Computed values

SmFe₂C₂ (I4/mmm, tetragonal); PBEsol+SOC; total magnetic moment per atom 1.05 μB per atom
Mn2Co3GaS8 (R-3m); HISS (remark: not the ground state); total magnetic moment per atom 0.71 μB per atom
RbMnC3N3 (Fm-3m); PBEsol+SOC; total magnetic moment per atom 0.12 μB per atom
FeCo₃Ag (Cmcm, orthorhombic), lattice parameters set to FePd₃Ag values; r²SCAN; total magnetic moment per atom 1.74 μB per atom